transition-state theory on rev-vdW-DF2//r2SCAN+rVV10 (no better than guessing on published processes) run on bare Cu(111) versus methylated amorphous SiO2 (a model of SiOCH), with 2.8 Si-CH3 and 1.4 OH per nm², initial uptake of tetrakis(ethylmethylamido)hafnium with no inhibitor, precursor at 10 Pa (remark: this method missed its lab check on sticking probabilities; first steps on ideal surfaces, not a film's selectivity; one patch of a glass that a learned potential made; the slab may have a lower form; this approach missed its lab check on selectivity; uptake on Cu(111) may be too high; uptake on SiOCH may be too high) finished: base-10 logarithm of the uptake rate on Cu(111) relative to SiOCH at 150 °C = 0.0, base-10 logarithm of the uptake rate on Cu(111) relative to SiOCH at 250 °C = -0.4, base-10 logarithm of the uptake rate on Cu(111) relative to SiOCH at 350 °C = -1.5